Computed values

r2SCAN gives TiRh2Ga in P4/mmm a mean atomic volume of 14.1 Å³/atom.
r2SCAN gives Ir6SnPb5 in R32 a mean atomic volume of 20.8 Å³/atom.
r2SCAN gives BaWF6 in Fm-3m (-2% uniaxial deformation along [001]) a mean atomic volume of 23.2 Å³/atom.
HSEsol gives Y2RuNiZn in Imm2 a mean atomic volume of 18.5 Å³/atom.
PBEsol predicts that V4ZnAlN2 in P-6m2 has a mean atomic volume of 11.4 Å³/atom.
PBEsol gives LiK2BiCl6 in R3 a mean atomic volume of 27.2 Å³/atom.
MACE-MPA-0 (machine-learned potential) gives MgCd2ZnO4 in R3m a mean atomic volume of 14.6 Å³/atom.
PBEsol gives ScIn2AlN4 in Cmmm (at 4.5 GPa) a mean atomic volume of 11.0 Å³/atom.
HSE06 predicts that AlMo5 in Cmmm has a mean atomic volume of 15.3 Å³/atom.
PBEsol predicts that Zn2VO4 in Fd-3m has a mean atomic volume of 10.5 Å³/atom.
PBEsol predicts that BiAlO3 in P4mm has a mean atomic volume of 11.7 Å³/atom.
PBEsol gives Sr5MgS6 in C2/m a mean atomic volume of 25.1 Å³/atom.
r2SCAN+rVV10 predicts that NbFe4Pd in F-43m has a mean atomic volume of 13.1 Å³/atom.
PBEsol gives Ca2SnGeSe4 in P2/m (-0.75% biaxial strain in the (001) plane) a mean atomic volume of 24.9 Å³/atom.
r2SCAN predicts that SrCaZnTe3 in Cmcm has a mean atomic volume of 32.2 Å³/atom.
r2SCAN predicts that InO in I4/mmm has a mean atomic volume of 18.3 Å³/atom.